## Al3AsP2 (P3m1, trigonal), +0.75% uniaxial deformation along [1-100]
DFT (r2SCAN) results
theoretical minimum direct band gap: 2.861 eV

## Ba4HIN2 (R-3m, rhombohedral)
hybrid DFT (HSE06) results
theoretical minimum direct band gap: 2.065 eV

## As3Ba2BiFe2Rh2 (C2, monoclinic)
MS-B86bl results
electronic density of states near the Fermi level (within about 0.2 eV): 0.513 states/eV per atom

## CaI4Tl2 (C2/m, monoclinic)
DFT-PBEsol results
remark: doubtful: the cell's symmetry or starting geometry may have kept it from a lower structure
atomic volume: 40 A^3/atom